Calculated properties

With RPBE//r2SCAN+rVV10, we obtain for the removal of one surface atom as HfBr4(g) on initially clean monoclinic HfO2(-111) with 10.7 HBr per nm² adsorbed (A = 1.31 nm² per surface cell) (remark: not checked against measurements; a rebuilt layer, which a real surface needn't reach; an upper bound) an energy of removal at the most favourable site found, using surface ligands where any are needed of -0.14 eV.

With RPBE//r2SCAN+rVV10, we obtain for the removal of one surface atom as GaF3(g) on rearranged form of amorphous InGaZnO4 with OH, after adsorbing 6.9 HF per nm² (1.16 nm² cell) (remark: not checked against measurements; a rebuilt layer, which a real surface needn't reach; an upper bound; one patch of a glass that a learned potential made) an energy of removal at the most favourable site found, using surface ligands where any are needed of 2.26 eV.